Crystal  Space group  Functional  Result
Ag4S5O  C2  PBEsol  energy of formation 0.2 eV per atom
LuScIn2N4 (lutetium scandium indium nitride)  R-3m, #166  r2SCAN  lowest optical phonon at the zone centre (negative if imaginary) 89.54 cm⁻¹; mean lattice thermal conductivity at 300 K 9.557 W/(m K); lattice thermal conductivity across the c axis at 300 K 10.95 W/(m K); lattice thermal conductivity along the c axis at 300 K 6.764 W/(m K); mean lattice thermal conductivity at 300 K with a single isotope of each element 9.569 W/(m K)